Crystal & Method & Remark & Result \\
\hline
the reaction CCHCCHCO* → CHCCHC* + CO* on Ru(0001) & harmonic transition-state theory on r2SCAN+rVV10//rev-vdW-DF2 & the same calculation in rev-vdW-DF2 missed its lab check on barriers & log10 of the rate constant of the forward reaction in s⁻¹ at 200 °C 3.4; log10 of the rate constant of the forward reaction in s⁻¹ at 300 °C 5.3; log10 of the rate constant of the forward reaction in s⁻¹ at 400 °C 6.6; log10 of the backward rate constant in site⁻¹ s⁻¹ at 300 °C and unit coverages -0.5 \\
the reaction CH2N* → HCN* + H* on Mo(111) & harmonic transition-state theory on rev-vdW-DF2 & this method missed its lab check on barriers & log10 of the rate constant of the forward reaction in s⁻¹ at 200 °C 9.5; log10 of the rate constant of the forward reaction in s⁻¹ at 300 °C 10.1; log10 of the rate constant of the forward reaction in s⁻¹ at 400 °C 10.6; log10 of the backward rate constant in site⁻¹ s⁻¹ at 300 °C and unit coverages 4.5 \\
the reaction SiO* → O* + Si* on Rh(211) & harmonic transition-state theory on RPBE//rev-vdW-DF2 & - & log10 of the rate constant of the forward reaction in s⁻¹ at 200 °C -1.7; log10 of the rate constant of the forward reaction in s⁻¹ at 300 °C 0.9; log10 of the rate constant of the forward reaction in s⁻¹ at 400 °C 2.7; log10 of the backward rate constant in site⁻¹ s⁻¹ at 300 °C and unit coverages 2.9; log10 of the reactive sticking coefficient at 300 °C 0.0 \\